DFT results

crystal; space group; case; method; remark; result
the first transition state in the aqueous cleavage of the Si-N bond of SiF2-NH in the ring SiF2NH(SiH2NH)2 (a cluster model of silicon nitride) by OH⁻; -; "3 further explicit waters, etchant at 1 mol/L, associative path; at this point: Si-O forms"; B3LYP-D4/C-PCM; -; "Si-N distance (bond to the leaving group) 1.725 Å; magnitude of the imaginary frequency 107 cm-1; Si-O distance (forming bond) 2.631 Å; angle between the forming bond and the bond to the leaving group 177 degrees"
bixbyite indium(III) oxide; Ia-3; substitutional vanadium on the In site, minimum-energy configuration at every charge state; HSE06 hybrid DFT; "the supercell may bias an open shell's anisotropy; not checked against measurements"; "change in formation energy at a hydrostatic volume change of -1.5% (charge 0) -116 meV; change in formation energy at a hydrostatic volume change of +1.5% (charge 0) 111 meV; change in formation energy at -2% biaxial strain in the (001) plane in the most favourable orientation (charge 0) -162 meV; change in formation energy at +2% biaxial strain in the (001) plane in the most favourable orientation (charge 0) 146 meV; change in formation energy at -1% strain under uniaxial stress along [110] in the most favourable orientation (charge 0) -27 meV; change in formation energy at +1% strain under uniaxial stress along [110] in the most favourable orientation (charge 0) 24 meV"